r2SCAN meta-GGA predicts that Os2 Si2 Th1 in I4/mmm, no. 139 (ε = +3% along [001], all other strain components zero) has an average nearest-neighbour interatomic distance of 2.585 Å, a shortest Th–X distance (X in the first shell) of 3.279 Å and a d_max from Th to its first coordination shell of 3.675 Å.
HSE03 gives a 2D form of S2 Se2 Sn1 Zr1 (-1% uniaxial strain along the shortest lattice vector) (remark: doubtful: so small a gap may close between the k-points) a calculated electronic band gap of 0.07 eV.
GW (G0W0 from PBE) predicts that CuAu-ordered GaAlAs2 in P-4m2 (-1% uniaxial strain along [001]) has a calculated minimum direct band gap of 1.861 eV.
GGA-PBEsol predicts that B4 Rh5 in P6_3/mmc, no. 194 (ε = +2% along [11-20], all other strain components zero) has a density of states within about 0.4 eV of the Fermi energy of 0.337 states/eV per atom, an energy relative to the unstrained structure of 5.048 meV per atom and a uniaxial stress (+ tensile, − compressive) of 7.569 GPa.